Simulation summary

gas-phase abstraction from SiHCl3 by SiH3 to form SiHCl2 and SiH3Cl by transition-state theory with Eckart tunneling on PW6B95-D3(BJ)//ωB97X-D3(BJ) => log₁₀ of the rate coefficient in cm³ molecule⁻¹ s⁻¹ at 100 °C in the high-pressure limit -22.4, log₁₀ of the rate coefficient in cm³ molecule⁻¹ s⁻¹ at 200 °C in the high-pressure limit -20.4, log₁₀ of the rate coefficient in cm³ molecule⁻¹ s⁻¹ at 300 °C in the high-pressure limit -19.1, log₁₀ of the rate coefficient in cm³ molecule⁻¹ s⁻¹ at 400 °C in the high-pressure limit -18.2
α-cristobalite SiO2(101) terminated by 4.9 non-geminal single silanol groups per nm², reaction O-WF5* + H2O → O-WF4(OH)* + HF (co-reactant's ligand exchange; following O-H* + WF6 → O-WF5* + HF; the grafted W is bonded to one O of the surface), 1.63 nm² surface cell by transition-state theory on HSE06-D3(BJ)//r²SCAN+rVV10 (remark: r2SCAN+rVV10 missed its lab check on barriers) => log k (base 10, s⁻¹) referenced to the adsorbed state, T = 300 °C 3.4, log k (base 10, s⁻¹) referenced to the adsorbed state, T = 400 °C 4.4
electron-impact ion-pair formation from gas-phase SiBrI3 giving SiBrI2⁺ and I⁻ by B2GP-PLYP-D3(BJ)//ωB97X-D3(BJ) (remark: not checked against measurements) => 0 K thermochemical threshold energy 7.22 eV
bare Rh(111), C atom (in C6H18N3Sn; bonded to 3 H and N; one of 6 alike) of reacted Sn(NMe2)4 (split into C6H18N3Sn (on Rh) and C2H6N (on Rh)), coverage 1.01 per nm² by r²SCAN+rVV10 (remark: other products may be lower) => bonded C–H distance 1.10 Å, bonded C–N distance 1.47 Å, perpendicular height above the outermost heavy atom of the adsorbate-free substrate 2.8 Å